According to ωB97M-V//r2SCAN+rVV10, the CO/amorphous Al2O3 adsorption system with a bare substrate (coverage 0.90 per nm², intact) (remark: not checked against measurements; one small patch, and a learned potential made the glass) has an adsorption energy E_ads (negative = exothermic) of -0.48 eV.
At the optB88-vdW//rev-vdW-DF2 level, NH3 adsorbed on Rh(211) precovered with 1.7 acac per nm² (1.78 nm² cell, acac: acetylacetonate) (remark: the same calculation in rev-vdW-DF2 missed its lab check on clean surfaces) shows an E_ads (negative if bound) of -1.37 eV.
According to RPBE//rev-vdW-DF2, atomic I adsorbed on Si-terminated tetragonal WSi2(112) precovered with 4.0 N(CH3)2 per nm² (1.24 nm² cell) (remark: the same calculation in rev-vdW-DF2 missed its lab check on clean surfaces) has an E_ads (negative if bound) of -1.73 eV and a shift in adsorption energy vs. the clean surface (positive if weaker) of 0.62 eV.
According to RPBE//rev-vdW-DF2, CH3CH2CCH adsorbed on Co/Si-terminated CoSi2(110) (remark: the same calculation in rev-vdW-DF2 missed its lab check) has an E_ads (negative if bound) of -1.68 eV and a reaction energy of formation from gaseous CH4 and gaseous H2 of 4.07 eV.